Simulation summary

| formula | symmetry | system | method | result |
|---|---|---|---|---|
| NiCoW$_{2}$ | Pmmm | +0.75% biaxial strain in the (001) plane | PBE | DOS within ~0.2 eV of E$_{F}$ 0.743 states/eV per atom; average band velocity magnitude at E$_{F}$ 3.691 10⁵ m/s; energy relative to the unstrained structure 2.353 meV/atom; average in-plane stress (tensile positive) 3.994 GPa |
| CdCTe$_{2}$ | R3m | - | rev-vdW-DF2 | DOS within ~0.2 eV of E$_{F}$ 0.477 states/eV per atom; average band velocity magnitude at E$_{F}$ 4.682 10⁵ m/s |
| CoNiAu2Sn4 | C2/m | -1.5% biaxial strain in the (001) plane | SCAN | DOS within ~0.2 eV of E$_{F}$ 0.437 states/eV per atom |
| Ni$_{2}$PtTiSi$_{4}$ | Pm | -0.8% biaxial strain in the (001) plane | PBE | DOS within ~0.2 eV of E$_{F}$ 0.334 states/eV per atom; energy relative to the unstrained structure 0.960 meV/atom; average in-plane stress (tensile positive) -1.368 GPa |
| full-Heusler Ga$_{2}$IrLi | - | - | PBEsol | DOS within ~0.2 eV of E$_{F}$ 0.385 states/eV per atom; average band velocity magnitude at E$_{F}$ 8.174 10⁵ m/s |
| PdSc$_{2}$O$_{3}$S | P$\bar{6}$m2 | - | PBE | DOS within ~0.2 eV of E$_{F}$ 0.482 states/eV per atom |
| InLiO | P4/mmm | - | WC | DOS within ~0.2 eV of E$_{F}$ 0.158 states/eV per atom; average band velocity magnitude at E$_{F}$ 7.606 10⁵ m/s |
| IrCoMo | Imma | - | PBEsol | DOS within ~0.2 eV of E$_{F}$ 1.315 states/eV per atom; spin polarization near E$_{F}$ -32.52 %; maximum local spin moment 0.915 μB |